Q: What does DFT-PBE give for cubic AuCu3Mg4Sn4 in P-43m, cubic?
A: The density is 6.316 g/cm³, the mean distance to the nearest neighbour is 2.713 Å, the lattice constant a is 6.319 Å, the mean distance from Cu to its 8 nearest neighbours is 2.719 Å and the mean distance from Au to its 8 nearest neighbours is 2.792 Å.

Q: What does PBE+D3(BJ) give for hexagonal MoSe12Ti3W2 in P-62m, hexagonal?
A: The density is 7.038 g/cm³, the mean distance to the nearest neighbour is 2.542 Å, the lattice constant a is 5.810 Å, the lattice constant c is 12.55 Å, the mean distance from Mo to its 6 nearest neighbours is 2.548 Å and the mean distance from W to its 6 nearest neighbours is 2.546 Å.

Q: What does DFT-PBEsol give for monoclinic AlAs4GaIn4Sb2 in C2, monoclinic?
A: The density is 5.381 g/cm³, the mean distance to the nearest neighbour is 2.595 Å, the lattice constant a is 6.086 Å, the lattice constant b is 18.32 Å, the lattice constant c is 6.086 Å and the β of the conventional cell is 90.37 °.

When GaCl3 (triclinic, P-1) is measured, the density is 2.47 g/cm³.
Q: What does PBE+D3(BJ) give for GaCl3 in C2/m?
A: The density is 3.138 g/cm³, the mean distance to the nearest neighbour is 2.384 Å, the lattice constant a is 6.052 Å, the lattice constant b is 10.47 Å, the lattice constant c is 6.199 Å and the β of the conventional cell is 108.5 °.

Q: What does DFT-PBEsol give for orthorhombic AsClK2Na2 in Pmn21, orthorhombic?
A: The density is 2.202 g/cm³, the mean distance to the nearest neighbour is 3.026 Å, the lattice constant a is 4.932 Å, the lattice constant b is 8.080 Å, the lattice constant c is 8.875 Å and the mean distance from As to its 9 nearest neighbours is 3.162 Å.

Q: What does DFT (r2SCAN) give for hexagonal Ag4B3C in P-6m2, hexagonal?
A: The density is 7.532 g/cm³, the mean distance to the nearest neighbour is 2.030 Å, the lattice constant a is 4.490 Å, the lattice constant c is 6.010 Å, the mean distance from B to its 2 nearest neighbours is 1.526 Å and the mean distance from C to its 2 nearest neighbours is 1.432 Å.

In the lab, Ga2S3 (monoclinic, Cc) shows a density of 3.7 g/cm³ (298 K).
Task: estimate the DFT-PBE result for rhombohedral gallium(III) sulfide in R-3c, rhombohedral.
Answer: density 4.180 g/cm³, mean distance to the nearest neighbour 2.415 Å, lattice constant a 6.210 Å, lattice constant c 16.82 Å and mean distance from Ga to its 6 nearest neighbours 2.491 Å

Task: estimate the DFT-PBEsol result for cubic AgCu3I4 in P-43m, cubic.
Answer: density 5.989 g/cm³, mean distance to the nearest neighbour 2.609 Å, lattice constant a 6.069 Å, mean distance from Cu to its 4 nearest neighbours 2.588 Å and mean distance from Ag to its 4 nearest neighbours 2.756 Å